Calculated properties

formula; space group; case; method; surface energy σ [J/m²]
B2 NiSi; Pm-3m; (111) surface, no spin; DFT (r2SCAN); 0.61
Ni2HfSb; No. 194; (10-11)-oriented surface, nonmagnetic calculation; r²SCAN+rVV10; 2.05
Sc2BiSe; No. 194; (11-28)-oriented surface; DFT (r2SCAN); 0.81
MnFe8; No. 139; (100)-oriented surface; DFT (r2SCAN); 2.27